At the DFT (r2SCAN) level, SrAgScSe3 (P2_1/m, No. 11) shows an electron effective mass along b of 0.42 m_0, a me* at 6° from a of 0.44 m_0 and an effective electron mass at 6° to the ab-plane normal of 2.5 m_0.
At the DFT (r2SCAN) level, cubic Li3Bi (Fm-3m, No. 225) shows an electron occupation of the 6s subshell per bismuth atom of 1.7, an occupied Bi 6s band center relative to the valence band maximum of -10.52 eV, an electron occupation of the 6p subshell per bismuth atom of 4.8 and an occupied Bi 6p band center relative to the valence band maximum of -2.02 eV.
At the DFT (r2SCAN) level, BaLa2Pd9 (R-3m, No. 166) shows an E_form of -0.69 eV atom⁻¹.
At the DFT (r2SCAN) level, Nd2Ir7 (R-3m, No. 166) shows an imaginary part of the interband dielectric function at 0.5 eV of 140, an imaginary part of the interband dielectric function at 0.75 eV of 70, an imaginary part of the interband dielectric function at 1 eV of 53, an imaginary part of the interband dielectric function at 1.25 eV of 45, an imaginary part of the interband dielectric function at 1.5 eV of 42 and an imaginary part of the interband dielectric function at 2 eV of 31.